Computed values

r²SCAN+rVV10, an upper bound predicts that zinc-blende BeTe has a polar well depth of 0.0 meV per atom and a polarisation switching energy barrier Eb of 0.0 meV per atom.